Computed values

rev-vdW-DF2 run on ZrHf2S3Te3 (P3m1, trigonal) finished: V/N = 26 A^3/atom
r²SCAN+SOC run on Ti3Y5N8 (R-3m, rhombohedral) finished: density of states N(E) averaged over approximately E_F ± 0.4 eV = 0.278 states/eV per atom
revTPSS run on Al3Co2Mn (I4/mmm, tetragonal) finished: net magnetic moment μ = 0.3 μB/atom
DFT (LDA) run on yttrium monoselenide (YSe) (F-43m, cubic) finished: heat of formation = -1.4 eV atom⁻¹